According to r²SCAN on r²SCAN+rVV10 geometries, a free-standing (111) film of 5 cation layers cut from cubic P-43m ZrO2 (with 1 HF taken up on each face per 45 Å² cell) (remark: not checked against measurements; the film left that phase as it relaxed, and what it became depends on the search; sensitive to the arrangement of H) has a magnitude of the vacuum potential step across the slab of 0.01 eV. At the r²SCAN on r²SCAN+rVV10 geometries level, an isolated slab with 6 metal-atom layers built from bulk ferroelectric Pca21 Hf$_{0.5}$Zr$_{0.5}$O$_{2}$ in the (010) orientation (polar axis c, Hf and Zr in alternate planes, with 2 H2O taken up on each face per 27 Å² cell) (remark: not checked against measurements; sensitive to the arrangement of H) shows a magnitude of the vacuum potential step across the slab of 0.00 eV. At the r²SCAN on r²SCAN+rVV10 geometries level, a free-standing (001) slab of monoclinic (P21/c) HfO$_{2}$ with 6 cation layers (with 2 × (O replaced by NH) on each face per 26 Å² cell) (remark: not checked against measurements; sensitive to the arrangement of H) shows a magnitude of the vacuum potential step across the slab of 0.00 eV.